First-principles data

compound; space group; case; functional; remark; result
gas-phase dissociative electron attachment e⁻ + Te(iPr)Cl → Te(iPr)⁻ + Cl; -; -; CCSD(T)//ωB97X-D3(BJ); not checked against measurements; thermochemical threshold energy at 0 K 0.86 eV
uncovered (111) face of rhodium; -; "Cl atom (in C2H6ClSi; bonded to Si, and to Rh of the surface) of reacted SiMe2Cl2 (split into C2H6ClSi (on Rh) and Cl (on Rh)), adsorbed at a surface density of 1.01 × 10¹⁴ per cm²"; r2SCAN+rVV10; other products may be lower; "bond length Cl-Si 2.22 Å; bond length Cl-Rh (to the surface) 2.43 Å; height above the adsorbate-free surface's top heavy atom 2.5 Å"
gas-phase reaction GaMe2(dmp) → GaMe2 + dmp; -; dmp: 3-dimethylaminopropyl; ωB97M(2)//PBE0-D3(BJ); not checked against measurements; bond dissociation enthalpy at 298 K 387.4 kJ/mol
amorphous oxide with a metal composition of In:Ga:Zn = 3:1:1; -; "Ga atom (bonded to 4 O; 2.92 Å from the defect) at interstitial H (charge -1; as a hydroxyl; nearest metals In at 2.7 Å, In at 2.8 Å, In at 2.9 Å, Ga at 2.9 Å and Zn at 3.1 Å)"; r2SCAN; "not checked against measurements; a learned potential made the glass; it may ionize in a larger cell; metals trap two of the electrons, and in HSE06 such forms are almost never as stable as charge +1; includes a lasting rearrangement of the glass; without the cell's charged background, about 0.2 eV higher per unit of positive charge; with the core hole its sign may differ"; "initial-state Ga 1s binding-energy shift (relative to its element's mean in the defect-free film) 0.07 eV; initial-state Ga 1s binding-energy shift (relative to the same atom without the defect) 0.20 eV"
Al(CH₃)Cl* dissociation to Al(CH₃)* + Cl* on the (110) face of the γ phase of TiAl, Al-terminated; -; -; harmonic transition-state theory on RPBE//rev-vdW-DF2; -; "log10 of the forward rate constant in s⁻¹ (200 °C) 11.0; log10 of the forward rate constant in s⁻¹ (300 °C) 11.3; log10 of the forward rate constant in s⁻¹ (400 °C) 11.6; log10 of the backward rate constant in s⁻¹ (300 °C, per site at unit coverages) 11.9"
orthorhombic GeSe; -; As_Ge; HSE06; -; "distance from the As atom to its nearest neighbour, Se (charge +1) 2.40 Å; displacement of the As atom from the lattice site (charge +1) 0.28 Å; distance from the As atom to its nearest neighbour, Se (charge -1) 2.43 Å; displacement of the As atom from the lattice site (charge -1) 0.85 Å"
gaseous tert-butanol (tBuOH); -; O atom (bonded to H and C), single molecule in vacuum; PBEsol ΔSCF on r2SCAN+rVV10 geometries; -; "core-level O 1s binding energy (from the vacuum level, calibrated to one measured line) 538.34 eV; core-level O 1s binding-energy shift (relative to O bonded to 2 H in gaseous H2O) -1.56 eV"
neutral Rh atom interacting with a neutral Pd atom in vacuum; -; pair energy minus the sum of the isolated-atom energies, lowest state found; scalar-relativistic LDA; not checked against measurements; "interaction energy (1.4 Å apart) 28.02 eV; interaction energy (1.5 Å apart) 16.04 eV; interaction energy (1.6 Å apart) 8.402 eV; interaction energy (1.8 Å apart) 0.448 eV; interaction energy (2 Å apart) -2.381 eV; interaction energy (2.2 Å apart) -3.027 eV"
amorphous oxide with a metal composition of In:Ga:Zn = 5:1:3; -; O atom (bonded to 2 In, 1 Ga and 1 Zn at 1.87 to 2.43 Å), quenched, defect-free, sample ID 2; LAK on r2SCAN geometries; "such values missed their lab check; a learned potential made the glass"; quadrupole coupling C_Q of ¹⁷O 1.77 MHz
hydrogen interstitial near the heterointerface of an amorphous Al₂O₃ film on amorphous In₃GaZn₂O₈; -; 2.3 Å from interface 1 on the amorphous Al₂O₃ side, bonded to 1 O when charged +1 and to 1 Ga + 1 In when charged -1, EF at the valence-band top of amorphous In₃GaZn₂O₈, relative to molecular H₂; HSE06; "one site in one model; its depth differs with its charge; not checked against measurements"; formation energy (charge -1) 3.63 eV
an O vacancy with added Cl near the interface of amorphous Al2O3 on amorphous InGaZnO4; -; 0.7 Å into the amorphous InGaZnO4 from interface 2; HISS; "one site in one model; a lower structure may be missing; not checked against measurements"; "binding energy (positive if bound) relative to a free Cl atom (Fermi level at the VBM of amorphous InGaZnO4) 0.13 eV; binding energy (positive if bound) relative to a free Cl atom (Fermi level at mid-gap of amorphous InGaZnO4) 1.91 eV; binding energy (positive if bound) relative to a free Cl atom (Fermi level at the CBM of amorphous InGaZnO4) 3.68 eV"
splitting of adsorbed MoOI into adsorbed MoI and one oxygen adatom on the silicon-terminated (10-11) plane of hexagonal MoSi₂; -; -; RPBE//rev-vdW-DF2; this method puts whole depositions too far uphill; reaction energy (each species adsorbed separately) -0.29 eV
wurtzite AlN with B on 4.17% of the cation sites and Lu on 4.17% of the cation sites; -; stress-free, one quasi-random Al44B2Lu2N48 cell; HSE06; this method missed its lab check; calculated band gap (counting any defect levels) 5.46 eV
oxygen-vacancy–hydrogen complex near the interface of an amorphous HfO₂ film on amorphous In₂O₃; -; 6.5 Å deep in a-In₂O₃, measured from interface 1; HSE06; "one site in one model; one charge is only metastable; the glass itself may hold the carrier; the passivant doesn't stay bonded at the defect; a nearby site is lower; a lower state of another sort isn't counted; its depth differs with its charge; this method missed its lab check"; transition level above valence band of amorphous In2O3 (+3/+1) 2.76 eV
rutile TiO₂ with 1 Ti replaced by Si in a supercell of 8 formula units; -; (110) epi film, biaxial strain 0%, SG C2/m, ideal rutile axes a ≤ b; PBEsol on r2SCAN+rVV10 geometries; "not checked against measurements; for one orientation of the dopants"; "mean Born effective charge of Ti along a 5.90 e; mean Born effective charge of Ti along b 5.90 e; mean Born effective charge of Ti along c 7.21 e; mean Born effective charge of Si along a 4.70 e; mean Born effective charge of Si along b 4.70 e; mean Born effective charge of Si along c 5.33 e"
the reaction MoF* → Mo* + F* on Mo(111); -; -; RPBE//rev-vdW-DF2; this method puts whole depositions too far uphill; reaction energy (each species adsorbed separately) 0.21 eV
Ge(100)-(2×1), with one H on each dimer atom; -; reaction Ge-H* + TiCl4 → Ge-TiCl3* + HCl (ligand exchange on a hydrogen-ended surface), 1.28 nm² cell; r2SCAN+rVV10; -; "H-Cl distance at the transition state (a bond that the reaction forms) 1.43 Å; Ti-Ge distance at the transition state (a bond that the reaction forms) 2.73 Å; Ge-H distance at the transition state (a bond that the reaction breaks) 1.99 Å; Ti-Cl distance at the transition state (a bond that the reaction breaks) 2.60 Å; lower bound on the transition state's imaginary frequency 227 cm-1"
wurtzite AlN; P63mc; Pd on Al's site, in its lowest form at each charge; HSE06; not checked against measurements; "transition level above valence band (0/-1) 2.52 eV; pressure coefficient of the transition level's height above the valence band (0/-1) 9 meV/GPa; pressure coefficient of the transition level's depth below the conduction band (0/-1) 35 meV/GPa"
HfSiO₄; I4₁/amd; Mo_Si; HSE06; "less sure for a partly filled d or f shell; the carriers may be the host's own; a charge may not be stable; the host's gap may be too narrow"; "transition level above valence band (-3/-4) 6.49 eV; transition level below conduction band (-3/-4) 0.72 eV"
bare TiN(100); -; "tricarbonyl(trimethylenemethane)ruthenium adsorbed on a full inhibitor layer of pyrrole (bound by pyrrole → C4H4N* + ½ H2; 3.9 per nm²), 1.78 nm² cell, gas at 10 Pa"; transition-state theory on r2SCAN+rVV10; "not checked against measurements; with estimated vibrations"; log10 of the equilibrium fractional coverage by the intact molecule, ignoring reactions (250 °C) -5.0
antipolar Pbca phase of Hf₀.₅Zr₀.₅O₂ with Lu and Ta substituted on 3.12% and 3.12% of the cation sites, respectively; -; relaxed lattice parameters and positions (zero stress), one Hf₁₅Zr₁₅LuTaO₆₄ SQS, no configurational averaging; LDA; not checked against measurements; energy relative to the polar Pca21 phase -16.3 meV per formula unit
gas-phase reaction TaO(NMe2)3 → TaO(NMe2)2 + NMe2; -; -; a collision-limit estimate on r2SCAN-D4//PBE0-D3(BJ); not checked against measurements; "log10 of an upper bound on the high-pressure rate constant in s⁻¹ (200 °C) -19.2; log10 of an upper bound on the high-pressure rate constant in s⁻¹ (300 °C) -12.4; log10 of an upper bound on the high-pressure rate constant in s⁻¹ (400 °C) -7.6"
clean Mo(110) vs. amorphous SiO₂ with 4.1 OH/nm²; -; "initial uptake of Mo(CO)6 after the inhibitor aniline (100 Pa; a layer with a one-molecule gap in each cell wherever it stays), p_precursor = 10 Pa"; transition-state theory on rev-vdW-DF2//r2SCAN+rVV10 (no better than guessing on published processes); "this method missed its lab check on sticking probabilities; first steps on ideal surfaces, not a film's selectivity; one patch of a glass that a learned potential made; the slab has a lower form; this approach missed its lab check on selectivity; uptake on Mo(110) may be too high"; "log10 of the uptake rate on Mo(110) over that on SiO2 (150 °C) 11.6; log10 of the uptake rate on Mo(110) over that on SiO2 (250 °C) 10.3; log10 of the uptake rate on Mo(110) over that on SiO2 (350 °C) 9.3"
neutral La atom interacting with a neutral Bi atom in vacuum; -; positive sign corresponds to δ+ on Bi, lowest electronic state obtained; scalar-relativistic r2SCAN; -; "dipole moment (0.9 Å apart) -0.50 D; dipole moment (1 Å apart) -1.51 D; dipole moment (1.1 Å apart) -2.38 D; dipole moment (1.2 Å apart) -3.68 D; dipole moment (1.3 Å apart) -4.54 D; dipole moment (1.4 Å apart) -4.96 D"